gaseous TaEt, name: ethyltantalum
functional: CCSD(T)//ωB97X-D3(BJ)
remark: not checked against measurements
vertical ionisation energy (VIE): 6.88 eV
first adiabatic ionization energy (cation relaxes to a rearranged structure): 6.72 eV
EA (vertical): 0.51 eV
adiabatic EA: 0.61 eV
anion VDE: 0.65 eV

gaseous TaCl3(NEtMe), name: trichloro(ethylmethylamido)tantalum
functional: r²SCAN-D4//ωB97X-D3(BJ)
remark: not checked against measurements
vertical ionisation energy (VIE): 6.73 eV
adiabatic IE: 6.24 eV
EA (vertical): 0.51 eV

gaseous GaFI2, name: fluorodiiodogallium
functional: ωB97M-V//ωB97X-D3(BJ)
vertical ionisation energy (VIE): 10.07 eV

gaseous CoS, name: cobalt monosulfide
functional: PBE0-D3(BJ)//ωB97X-D3(BJ)
remark: not checked against measurements
vertical ionisation energy (VIE): 8.31 eV
adiabatic IE: 8.30 eV
EA (vertical): 1.62 eV

gaseous NbOBr2, name: dibromooxoniobium
functional: ωB97M-V//ωB97X-D3(BJ)
remark: not checked against measurements
vertical ionisation energy (VIE): 8.94 eV
adiabatic IE: 8.59 eV
EA (vertical): 2.05 eV
adiabatic EA: 2.34 eV
anion VDE: 2.57 eV

gaseous NbF4(NCO), name: tetrafluoro(isocyanato)niobium
functional: PBE0-D3(BJ)//ωB97X-D3(BJ)
remark: not checked against measurements
vertical ionisation energy (VIE): 12.17 eV
adiabatic IE: 10.75 eV
EA (vertical): 1.63 eV
adiabatic EA: 2.28 eV
anion VDE: 2.94 eV

gaseous SbCl3(PH3), name: trichloro(phosphine)antimony
functional: ωB97M-V//ωB97X-D3(BJ)
remark: not checked against measurements
vertical ionisation energy (VIE): 9.84 eV
EA (vertical): 0.35 eV
AEA to a weakly bound anionic complex of fragments: 1.86 eV
anion vertical detachment energy (anion consists of loosely bound fragments): 3.78 eV

gaseous GeCl3(NH2), name: aminotrichlorogermane
functional: B2GP-PLYP-D3(BJ)//ωB97X-D3(BJ)
remark: not checked against measurements
vertical ionisation energy (VIE): 10.81 eV
adiabatic IE: 9.90 eV
adiabatic EA: 1.40 eV
anion VDE: 3.30 eV

gaseous AlMe2(OCH2CF3), name: dimethyl(2,2,2-trifluoroethoxo)aluminium
functional: ωB97M-V//ωB97X-D3(BJ)
remark: not checked against measurements
vertical ionisation energy (VIE): 10.06 eV
first adiabatic ionization energy (cation relaxes to a rearranged structure): 8.87 eV
adiabatic EA: 0.09 eV
anion VDE: 1.02 eV

gaseous CF3Cl, name: chlorotrifluoromethane
functional: ωB97M-V//ωB97X-D3(BJ)
vertical ionisation energy (VIE): 12.97 eV
adiabatic IE: 12.26 eV